First-principles data

Q: What does PBEsol+DMFT at 600 K with a fixed double counting, paramagnetic give for Ti2SnC MAX phase (space group P63/mmc)?
A: The DMFT-calculated electronic gap of the paramagnet is 0.0 eV, the m*/m_DFT from DMFT is 1.14, the linear specific-heat coefficient γ (DMFT, per f.u.) is 4.7 mJ/(mol K²), the largest instantaneous local magnetic moment along one axis from DMFT is 1.58 μ_B and the largest long-time local moment (z component, paramagnetic DMFT) is 0.07 μ_B.

Q: What does PBEsol+DMFT at 600 K with a fixed double counting, paramagnetic give for the hafnium nickel phosphide HfNi4P2 (space group P42/mnm)?
A: The DMFT-calculated electronic gap of the paramagnet is 0.0 eV, the m*/m_DFT from DMFT is 1.30, the linear specific-heat coefficient γ (DMFT, per f.u.) is 18.4 mJ/(mol K²), the largest instantaneous local magnetic moment along one axis from DMFT is 0.99 μ_B and the largest long-time local moment (z component, paramagnetic DMFT) is 0.07 μ_B.

Task: estimate the PBEsol+DMFT at 600 K with a fixed double counting, paramagnetic result for the scandium cobalt germanide ScCo4Ge6 (space group R-3m) (double counting: fixed, bands: pbesol, kelvin: 600).
Answer: DMFT-calculated electronic gap of the paramagnet 0.0 eV, m*/m_DFT from DMFT 1.30, linear specific-heat coefficient γ (DMFT, per f.u.) 21.6 mJ/(mol K²), largest long-time local moment (z component, paramagnetic DMFT) 0.20 μ_B and largest instantaneous local magnetic moment along one axis from DMFT 1.42 μ_B

Q: What does PBEsol+DMFT at 600 K with a fixed double counting, paramagnetic give for the chromium rhodium sulfide Cr3Rh3S8 (space group P-1)?
A: The DMFT-calculated electronic gap of the paramagnet is 0.0 eV, the largest instantaneous local magnetic moment along one axis from DMFT is 3.58 μ_B and the largest long-time local moment (z component, paramagnetic DMFT) is 3.37 μ_B.

Task: estimate the PBEsol+DMFT at 600 K with a fixed double counting, paramagnetic result for the niobium sulfide Nb5S4 (space group I4/m).
Answer: DMFT-calculated electronic gap of the paramagnet 0.0 eV, m*/m_DFT from DMFT 1.11, linear specific-heat coefficient γ (DMFT, per f.u.) 12.3 mJ/(mol K²), DMFT instantaneous local magnetic moment 1.691 μ_B and long-time local moment from DMFT 0.09 μ_B

Task: estimate the PBEsol+DMFT at 600 K with U = 3.8 eV and J = 0.53 eV, paramagnetic result for HfWN2 (space group Pnma) (u: 3.8, j: 0.53, double counting: following, bands: pbesol, kelvin: 600).
Answer: DMFT-calculated electronic gap of the paramagnet 0.0 eV, m*/m_DFT from DMFT 1.06, linear specific-heat coefficient γ (DMFT, per f.u.) 2.6 mJ/(mol K²), largest long-time local moment (z component, paramagnetic DMFT) 0.06 μ_B and largest instantaneous local magnetic moment along one axis from DMFT 1.659 μ_B

Q: What does PBEsol+DMFT at 600 K with a fixed double counting, paramagnetic give for the magnesium ruthenium oxide Mg2Ru2O7 (space group I4122) (double counting: fixed, bands: pbesol, kelvin: 600)?
A: The DMFT-calculated electronic gap of the paramagnet is 0.0 eV, the m*/m_DFT from DMFT is 1.57, the linear specific-heat coefficient γ (DMFT, per f.u.) is 26.9 mJ/(mol K²), the largest long-time local moment (z component, paramagnetic DMFT) is 0.66 μ_B and the largest instantaneous local magnetic moment along one axis from DMFT is 1.82 μ_B.

Task: estimate the r2SCAN+DMFT at 600 K with a fixed double counting, paramagnetic result for Ta3MnB3 (space group Cmcm).
Answer: DMFT-calculated electronic gap of the paramagnet 0.0 eV, largest instantaneous local magnetic moment along one axis from DMFT 2.00 μ_B and largest long-time local moment (z component, paramagnetic DMFT) 0.70 μ_B